rev-vdW-DF2 gives *CH₃CO → *CH₃C + *O over Co(0001) (remark: this method missed its lab check) a transition-state energy relative to the adsorbed reactant of 0.64 eV.

RPBE//rev-vdW-DF2 gives dissociation of adsorbed AlH(N(CH₃)₂) into adsorbed AlH and adsorbed N(CH₃)₂ on Al/Co-terminated CoAl(110) a transition-state energy relative to the adsorbed reactant of 1.71 eV.

RPBE//rev-vdW-DF2 gives the reaction Ru(tmm)(CO)3* → Ru(CH2C(CH)CH2)(CO)3* + H* on Ru(0001) precovered with 5.0 O per nm² (1.59 nm² cell, tmm: trimethylenemethane) a transition-state energy relative to the adsorbed reactant of 0.35 eV, an ETS relative to the gas-phase reactant of 0.30 eV and an ETS(covered) − ETS(clean), both relative to the gas phase of 0.78 eV.

RPBE//rev-vdW-DF2 predicts that *CH₃C(CH₃)OH → *CH₃C(CH₃)O + *H over Rh(111) has a transition-state energy relative to the adsorbed reactant of 0.78 eV.

rev-vdW-DF2 gives *SiH₂F₂ → *SiHF₂ + *H over Mo(110) (remark: this method missed its lab check; it probably has a faster way to split) a transition-state energy relative to the adsorbed reactant of 0.02 eV and an ETS relative to the gas-phase reactant of -2.07 eV.

optB88-vdW//rev-vdW-DF2 gives the reaction Ta(C2H5)F4* → TaF4* + C2H5* on Al-terminated Al3Ta(110) (remark: the same calculation in rev-vdW-DF2 missed its lab check; the saddle has no imaginary mode on a rigid slab; the saddle is mainly another motion than the bond's breaking) a transition-state energy relative to the adsorbed reactant of 0.42 eV.

r2SCAN+rVV10//rev-vdW-DF2 predicts that the dissociation of MoO(NH₂)* into MoO* and NH₂* on Mo/N-terminated β-Mo₂N(001) (remark: the same calculation in rev-vdW-DF2 missed its lab check) has a transition-state energy relative to the adsorbed reactant of 1.42 eV.

optB88-vdW//rev-vdW-DF2 gives the reaction SiBr3Cl* → SiBr2Cl* + Br* on Si-terminated tetragonal WSi2(112) (remark: the same calculation in rev-vdW-DF2 missed its lab check) a transition-state energy relative to the adsorbed reactant of 0.34 eV and an ETS relative to the gas-phase reactant of -0.29 eV.